Calculated properties

formula  case  theory  remark  nearest surface Ir distance from adsorbate O [Å]  r(C–H) within the adsorbate [Å]  r(C–O) within the adsorbate [Å]
CH3O adsorbed on the Ir(111) surface with 1.9 preadsorbed Cp ligands per nm²  periodic surface cell of 1.61 square nanometres  rev-vdW-DF2  the layer has a lower arrangement that the search missed  2.02  1.11  1.40